Calculated properties

With DFT-r2SCAN, we obtain for Zr$_{4}$AlSi (zirconium aluminum silicide) [#97] a crystal density of 5.76 g/cm3, an energy relative to competing phases of 17 meV/atom, an E$_{coh}$ of 5.77 eV/atom and an electronic DOS g(E$_{F}$) of 0.75 per eV per atom.
Calculations on thortveitite-type In$_{2}$Ge$_{2}$O$_{7}$ [#12] with DFT-r2SCAN yield a crystal density of 5.65 g/cm3, an energy relative to competing phases of 12 meV/atom and an E$_{coh}$ of 4.75 eV/atom.